First-principles data

With r2SCAN meta-GGA, we obtain for ScMn3Ni8 intermetallic (P3m1, No. 156) a minimum Ni–Ni interatomic distance of 2.32 angstrom, a Mn–Ni nearest-neighbor distance of 2.67 angstrom and a Sc–Ni nearest-neighbor distance of 2.76 angstrom. Calculations on Al2 As2 K2 O7 (P-3m1, No. 164) with r2SCAN meta-GGA yield an Al–O nearest-neighbor distance of 1.69 angstrom, an As–O nearest-neighbor distance of 1.78 angstrom and a K–O nearest-neighbor distance of 2.89 angstrom. With r2SCAN meta-GGA, we obtain for Ba1 Bi1 O6 Sr1 Y1 (P222, No. 16) a Bi–O nearest-neighbor distance of 2.09 angstrom, an Y–O nearest-neighbor distance of 2.21 angstrom, a Sr–O nearest-neighbor distance of 2.56 angstrom and a Ba–O nearest-neighbor distance of 2.72 angstrom. With r2SCAN meta-GGA, we obtain for CaAu3Al3 intermetallic (P2_1/m, No. 11) an Au–Al nearest-neighbor distance of 2.54 angstrom and a Ca–Au nearest-neighbor distance of 3.14 angstrom. With r²SCAN+rVV10, we obtain for C26H26F6N8O6Si (P-1) a N–H nearest-neighbor distance of 1.01 angstrom, a C–H nearest-neighbor distance of 1.08 angstrom, a C–O nearest-neighbor distance of 1.22 angstrom, an O–N nearest-neighbor distance of 1.23 angstrom, a C–N nearest-neighbor distance of 1.34 angstrom and a minimum C–C interatomic distance of 1.38 angstrom. Calculations on Fr2AgAmBr6 (francium silver americium bromide) (Fm-3m, No. 225) with r²SCAN+rVV10 yield an Ag–Br nearest-neighbor distance of 2.81 angstrom, an Am–Br nearest-neighbor distance of 2.84 angstrom and a Fr–Br nearest-neighbor distance of 3.99 angstrom. Calculations on MnNi4Cu3 intermetallic (P2/c, No. 13) with r2SCAN meta-GGA yield a minimum Ni–Ni interatomic distance of 2.45 angstrom, a Ni–Cu nearest-neighbor distance of 2.46 angstrom and a Mn–Ni nearest-neighbor distance of 2.47 angstrom. Calculations on LaNiGa2 intermetallic (Cmcm, No. 63) with r2SCAN meta-GGA yield a Ni–Ga nearest-neighbor distance of 2.45 angstrom and a La–Ni nearest-neighbor distance of 3.07 angstrom. Calculations on KInPuCl5 (potassium indium plutonium chloride) (P-1, No. 2) with r²SCAN+rVV10 yield a Pu–Cl nearest-neighbor distance of 2.67 angstrom, an In–Cl nearest-neighbor distance of 2.87 angstrom and a K–Cl nearest-neighbor distance of 3.11 angstrom. With r²SCAN+U+rVV10, we obtain for sanguite (KCuCl3) a Cu–Cl nearest-neighbor distance of 2.23 angstrom and a K–Cl nearest-neighbor distance of 3.12 angstrom. Calculations on Ni2RhPt intermetallic (P4/mmm, No. 123) with r2SCAN meta-GGA yield a Ni–Rh nearest-neighbor distance of 2.58 angstrom and a Ni–Pt nearest-neighbor distance of 2.63 angstrom. Calculations on MgCu3P2 (magnesium copper phosphide) (C2/m, No. 12) with r2SCAN meta-GGA yield a minimum P–P interatomic distance of 2.20 angstrom, a Cu–P nearest-neighbor distance of 2.26 angstrom and a Mg–P nearest-neighbor distance of 2.68 angstrom.